## HfO$_2$($\bar{1}$11) (monoclinic, hydroxylated, 2.3 terminal OH nm⁻² + 2.3 bridging OH nm⁻²), adsorbed product of the step O-H* + O-ZnEt* → (O)2Zn* + C2H6 (earlier: ZnEt2 binds at O-H and loses Et as C2H6), coverage 0.76 per nm²
r2SCAN on r2SCAN+rVV10 geometries results
remark: the product may have lower forms
E$_{vac}$(with adsorbate) − E$_{vac}$(without adsorbate): -0.11 eV

## hydroxylated monoclinic ZrO$_2$($\bar{1}$11) surface (4.5 bridging OH/nm²), intact adsorbed HfCp(NMe2)3, coverage 0.75 per nm²
r2SCAN on r2SCAN+rVV10 geometries results
remark: partly dissociated, with a bond stretched by over 18%; at best metastable, as a reacted form is lower; a bond of the surface opens
E$_{vac}$(with adsorbate) − E$_{vac}$(without adsorbate): 0.20 eV